Calculated properties

Compound & Symmetry & Functional & Result & experiment \\
\hline
TaB$_{2}$Se$_{4}$ & P3m1 & DFT-PBE & ρ$_{calc}$ 5.83 g/cm³; energy relative to competing phases -11 meV per atom; cohesive energy per atom 4.87 eV atom⁻¹; DOS at the Fermi level 0.41 per eV per atom & - \\
intermetallic YZrAu$_{2}$ & Fm$\bar{3}$m & DFT-PBEsol & ρ$_{calc}$ 11.47 g/cm³; DOS at the Fermi level 1.08 per eV per atom & - \\
SrCaTi2O6 & Ama2 & r²SCAN+rVV10 & ρ$_{calc}$ 4.61 g/cm³; energy relative to competing phases 15 meV per atom; cohesive energy per atom 6.61 eV atom⁻¹ & - \\
rock-salt thorium mononitride & - & DFT-r2SCAN & ρ$_{calc}$ 11.83 g/cm³; cohesive energy per atom 7.09 eV atom⁻¹; DOS at the Fermi level 0.51 per eV per atom & density 11.9 g/cm³, cohesive energy 1426 kJ/mol (heats of formation) \\
intermetallic SrPd$_{2}$Be$_{2}$ & I4/mmm & DFT-PBEsol & ρ$_{calc}$ 6.37 g/cm³; DOS at the Fermi level 0.30 per eV per atom & - \\
CdHfN2 & R-3m & DFT-r2SCAN & ρ$_{calc}$ 10.45 g/cm³; energy relative to competing phases 141 meV per atom; cohesive energy per atom 5.21 eV atom⁻¹ & - \\
KTl$_{3}$PbS$_{3}$ (potassium thallium lead sulfide) & Cc & DFT-r2SCAN & ρ$_{calc}$ 6.92 g/cm³; cohesive energy per atom 2.98 eV atom⁻¹ & - \\
lithium lutetium fluoride & I4$_{1}$/amd & DFT-r2SCAN & ρ$_{calc}$ 5.66 g/cm³; cohesive energy per atom 5.55 eV atom⁻¹ & LiLuF4 (scheelite, I41/a): density 6.186 g/cm³ (300 K) \\